Computed values

Formula	Space group	System	Theory	Remark	Electronic DOS in a window of about ±0.2 eV centered on the Fermi energy [states/eV per atom]
HfTa2MoC3	R3m, rhombohedral	(11-20)-oriented surface, 4.7 Å film	PBEsol	-	0.691
Au2AgInSb	P3m1, trigonal	(11-20)-oriented surface, 6.4 Å film	r2SCAN+SOC	doubtful	0.359
Ta5Fe	P4/mmm	(110) surface, 4.5 Å film	r2SCAN	doubtful	1.058
TaV5C4	C2/m, monoclinic	-	r2SCAN	-	0.549